First-principles data

SiH3CH3 on Si-terminated C54 TiSi2(111) with 8.8 preadsorbed Br atoms per nm², 1.36 nm² cell by rev-vdW-DF2 (remark: this method missed its lab check on clean surfaces; the surface itself rearranges; an adsorbed state may be short-lived; the layer has a lower arrangement that the search missed; the search may have missed a lower arrangement of the layer; may include a further rebuilding of the surface; the layer is metastable; it binds differently on the clean surface) => ΔE_ads relative to the clean surface (positive = weaker adsorption) 0.16 eV
zincblende Ge0.5Si0.5, Mg_{Si}, ordered model, neutral, 2 unpaired electrons, 1e20 defects/cm³ by PBEsol (partly with r²SCAN force constants) + T-matrix and Boltzmann transport (remark: the same calculation in r2SCAN missed its lab check; leaves out scattering by the defect's spin or reorientation; the change in the bonds probably reaches beyond the atoms calculated; rough, as its electronic state depends on the k-points; the real, disordered material conducts heat much less well) => relative lowering of the 300 K lattice thermal conductivity 66 %, defect contribution to the thermal resistivity at 300 K 18 m K/kW